Simulation summary

compound  space group  theory  remark  ΔH_mix relative to Sn2Ge5Se5Te2 (Imm2) and Pb2Ge5Se5Te2 (Imm2) [meV per atom]
SnPbGe5Se5Te2  Imm2, #44  DFT (PBEsol)  doubtful: the cell and its end members may not have kept one structure  1.107